According to r²SCAN, Zn4STe3(100) surface [I-42m, #121] (slab thickness = 8.8 Å) has a surface energy of 0.74 J/m². According to WC, AuAg2In(100) surface [I-4m2, #119] (slab thickness = 6.3 Å) has a work function of 4.31 eV. According to r²SCAN, tetragonal CsTcO4(001) surface (slab thickness = 13.9 Å) has a surface energy of 0.14 J/m². According to GGA-PBEsol, Ti2PBi [P6_3/mmc, #194] has a formation energy of -0.84 eV per atom. At the vdW-DF2 level, Ti6WAl5 [Cmmm] shows a calculated band gap of 0.00 eV. At the HSE level, vanadium on the Ti site (site 2 of 2) in γ-Ti3O5 (sublattice concentration 1/12) (remark: doubtful: it includes the strain energy of another functional's geometry) shows a substitution energy of -1.50 eV. At the BEEF-vdW level, V3Pd6Cu2Ag [Cmmm] shows a formation energy of -0.14 eV per atom. According to GGA-PBEsol, Ta4Ir5 [I4/mmm, #139] has a density of states within about 0.4 eV of the Fermi level of 0.624 states/eV per atom.